First-principles data

Task: estimate the r²SCAN+rVV10 result for Sb(0001) bonded to rhombohedral oxyfluoride-type YOF(0001) (remark: this method failed a lab check: a work of adhesion's change between two substrates).
Answer: interfacial cleavage energy 0.240 J/m2, metal–substrate work of adhesion Wa (not exceeding 2σ_metal) 0.235 J/m2 and contact angle 103 °

Task: estimate the r²SCAN+rVV10 result for Cu(001) bonded to Ta-terminated TaN(0001) (tungsten carbide type).
Answer: interfacial cleavage energy 4.73 J/m2, metal–substrate work of adhesion Wa (not exceeding 2σ_metal) 4.04 J/m2, contact angle 0 ° and equilibrium interfacial distance d0 2.16 angstrom

Task: estimate the r²SCAN+rVV10 with HSE06 band edges result for a ZnS(110) [F4̄3m]/Sr₂Ge(100) [Pnma] stack, fit 2.
Answer: valence band offset of ZnS with respect to Sr₂Ge -2.86 eV and conduction band offset of ZnS with respect to Sr₂Ge -0.241 eV

Task: estimate the r2SCAN meta-GGA result for the interface between LaZn and amorphous Al₂O₃ (remark: a learned potential made the glass).
Answer: separated-electrode WF 2.62 eV and unrelaxed Wad 2.85 J/m2

Q: What does r²SCAN+rVV10 with HSE06 band edges give for a CdS(100) [F4̄3m]/Pb₂ZrTiO₆(110) [I4mm] [perovskite (100)] stack?
A: The valence band offset of CdS with respect to Pb₂ZrTiO₆ is -0.248 eV.

Task: estimate the r²SCAN+rVV10 result for P63/mmc Hf(10-10) on Pnma SrCaSn(101), fit 2 (remark: this method failed a lab check: work of separation).
Answer: work of separation (WoS) 1.94 J/m2

Task: estimate the HSE06 + spin-orbit coupling result for In0.5625Ga0.4375As/In0.75Al0.25As on InP(001).
Answer: conduction band offset of In₀.₇₅Al₀.₂₅As with respect to In₀.₅₆₂₅Ga₀.₄₃₇₅As 0.199 eV, valence band offset of In₀.₅₆₂₅Ga₀.₄₃₇₅As with respect to In₀.₇₅Al₀.₂₅As 0.0787 eV, calculated bandgap of In₀.₅₆₂₅Ga₀.₄₃₇₅As 0.601 eV and calculated bandgap of In₀.₇₅Al₀.₂₅As 0.878 eV

Task: estimate the r²SCAN+rVV10 result for the PrNbO₄(221̄) [C2/c]/AlAs(111)B [F4̄3m] interface, fit 2.
Answer: work of separation (WoS) 1.38 J/m2, smallest cross-interface atomic separation 1.75 angstrom and interface dipole (ID) -1.18 eV